OH-terminated MgO(111) with a bridging OH density of 13.1 nm⁻², surface O atom (bonded to 3 Mg, and to B of the adsorbate; 0.3 Å above the adsorbate-free surface's top heavy atom) beside intact adsorbed BCl3, coverage = 1.09/nm2 | r2SCAN ΔSCF on r2SCAN+rVV10 geometries (remark: its lab check passed, but had no case like this; a bond of the surface opens) | O 1s binding energy (referenced to the vacuum level of the adsorbate-free surface, calibrated to one measured line) 533.61 eV | EB(O 1s) − EB(substrate O 1s) 1.38 eV | initial-state term of ΔEB(O 1s) relative to the substrate line 1.20 eV | relaxation contribution to the O 1s chemical shift with respect to the substrate peak 0.18 eV
hydroxylated wz-ZnO(0001) (5.6 μ-OH nm⁻²), surface O atom (bonded to 2 H and Zn; donating an H bond to Cl, donating an H bond to O; 0.7 Å above the adsorbate-free surface's top heavy atom) beside reacted SiHCl3 (split into Cl2HSi (on O) and Cl (on Zn)), coverage = 0.92/nm2 | r2SCAN ΔSCF on r2SCAN+rVV10 geometries (remark: its lab check passed, but had no case like this; the slab has an unscreened polarization field; the slab's own field lowers the top's lines by roughly 0.2 eV against the substrate's; other products may be lower) | O 1s binding energy (referenced to the vacuum level of the adsorbate-free surface, calibrated to one measured line) 536.33 eV | EB(O 1s) − EB(substrate O 1s) 3.05 eV | initial-state term of ΔEB(O 1s) relative to the substrate line 1.21 eV
hydroxylated m-HfO₂(-111) slab with 2.3 singly coordinated and 2.3 bridge-bonded OH groups per nm² of surface, surface O atom (bonded to 2 H and Hf; donating an H bond to O; 0.2 Å above the adsorbate-free surface's top heavy atom) beside intact adsorbed Cr(CO)6, coverage = 0.76/nm2 | PBEsol ΔSCF on r2SCAN+rVV10 geometries (remark: its lab check passed, but had no case like this; a bond of the surface opens) | O 1s binding energy (referenced to the vacuum level of the adsorbate-free surface, calibrated to one measured line) 539.36 eV | EB(O 1s) − EB(substrate O 1s) 4.02 eV
a-SiO₂ (4.1 OH/nm²), O atom (in C4H10AlO; bonded to C and Al; accepting 2 H bonds from O) of the adsorbed product of the step O-H* + AlMe2(OiPr) → O-AlMe(OiPr)* + CH4, coverage = 0.69/nm2 | PBEsol ΔSCF on r2SCAN+rVV10 geometries (remark: its lab check passed, but had no case like this; one small patch, and a learned potential made the glass; the surface is metastable, as it has a lower form; the product may have lower forms) | O 1s binding energy (referenced to the vacuum level of the adsorbate-free surface, calibrated to one measured line) 537.18 eV | EB(O 1s) − EB(substrate O 1s) -0.98 eV
bare Cu(111), O atom (bonded to 3 Cu of the surface; one of 2 alike) of the adsorbed product of the step O2 → O* + O* (O2 dissociates at its O-O bond), coverage 1.14 per nm² | PBEsol ΔSCF on r2SCAN+rVV10 geometries (remark: the product may have lower forms) | O 1s core-level binding energy relative to EF (calibrated against one experimental peak) 529.33 eV
hydroxylated hexagonal La2O3(0001), with 10.0 OH per nm², surface O atom (bonded to 3 La, and to Mo of the adsorbate; 0.8 Å below the adsorbate-free surface's top heavy atom) beside intact adsorbed MoO2Cl2, coverage 0.83 per nm² | PBEsol ΔSCF on r2SCAN+rVV10 geometries (remark: its lab check passed, but had no case like this; one of several forms of this termination; the surface is metastable, as it has a lower form; partly dissociated, with a bond stretched by over 18%; a bond of the surface opens; a little less sure, as it converged slowly) | O 1s binding energy (referenced to the vacuum level of the adsorbate-free surface, calibrated to one measured line) 534.00 eV
a-InGaZnO₄ (6.9 OH/nm²), surface O atom (bonded to Ga, and to Mo of the adsorbate; 0.6 Å below the adsorbate-free surface's top heavy atom) beside the adsorbed product of the step O-MoF5* + H2O → O-MoF4(OH)* + HF (earlier: MoF6 binds at O-H and loses F as HF), coverage = 0.86/nm2 | PBEsol ΔSCF on r2SCAN+rVV10 geometries (remark: its lab check passed, but had no case like this; one small patch, and a learned potential made the glass; the surface is metastable, as it has a lower form; the product may have lower forms; less sure, as electrons probably drifted into a level that the hole pulls down) | O 1s binding energy (referenced to the vacuum level of the adsorbate-free surface, calibrated to one measured line) 536.40 eV | EB(O 1s) − EB(substrate O 1s) 1.76 eV
hydroxylated α-Al2O3(0001), with 15.3 bridging OH per nm², O atom (in a molecule with no bond to the surface; bonded to C and Hf; accepting an H bond from O) of intact adsorbed Hf(MeCp)2Me(OMe), coverage 0.73 per nm² | r2SCAN ΔSCF on r2SCAN+rVV10 geometries (remark: its lab check passed, but had no case like this) | O 1s binding energy (referenced to the vacuum level of the adsorbate-free surface, calibrated to one measured line) 535.58 eV | EB(O 1s) − EB(substrate O 1s) 1.34 eV | initial-state term of ΔEB(O 1s) relative to the substrate line 1.39 eV | relaxation contribution to the O 1s chemical shift with respect to the substrate peak -0.05 eV
adsorbate-free (100) surface of Si₀.₅Ge₀.₅ with p(2×2)-ordered tilted dimers, O atom (in C5MoO5; bonded to C; one of 5 alike) of reacted Mo(CO)6 (split into C5MoO5 (on Ge and Si) and CO (on Si)), coverage = 0.82/nm2 | PBEsol ΔSCF on r2SCAN+rVV10 geometries (remark: its lab check passed, but had no case like this; one random arrangement of the alloy; other products may be lower; less sure, as electrons probably drifted into a level that the hole pulls down) | O 1s binding energy (referenced to the vacuum level of the adsorbate-free surface, calibrated to one measured line) 537.82 eV
OH-terminated m-ZrO₂(-111) (4.5 bridging OH nm⁻²), surface O atom (bonded to 3 Zr, and to Zr of the adsorbate; 0.9 Å below the adsorbate-free surface's top heavy atom) beside the adsorbed product of the step O-Zr(C5H5)(NMe2)2* → O-Zr(C5H5)(NMeCH2)* + HNMe2 (earlier: ZrCp(NMe2)3 binds at O-H and loses NMe2 as HNMe2), coverage = 0.75/nm2 | HSE06 ΔSCF on r2SCAN+rVV10 geometries (remark: its lab check passed, but had no case like this; the product may have lower forms) | O 1s binding energy (referenced to the vacuum level of the adsorbate-free surface, calibrated to one measured line) 534.70 eV | EB(O 1s) − EB(substrate O 1s) 0.06 eV
bare W(110), O atom (in C4O4W; bonded to C, and to W of the surface) of the adsorbed product of the step W(CO)5* → W(CO)4* + CO* (earlier: W(CO)6 dissociates at its bond to CO), coverage 0.88 per nm² | PBEsol ΔSCF on r2SCAN+rVV10 geometries (remark: its lab check passed, but had no case like this; the product may have lower forms) | O 1s core-level binding energy relative to EF (calibrated against one experimental peak) 530.91 eV
hydroxylated bixbyite In2O3(111), with 3.4 bridging OH per nm², O atom (bonded to H and C, and to In of the surface; donating an H bond to O) of intact adsorbed HCOOH, coverage 0.56 per nm² | PBEsol ΔSCF on r2SCAN+rVV10 geometries (remark: at best metastable, as a reacted form is lower) | O 1s binding energy (referenced to the vacuum level of the adsorbate-free surface, calibrated to one measured line) 536.52 eV | EB(O 1s) − EB(substrate O 1s) 2.46 eV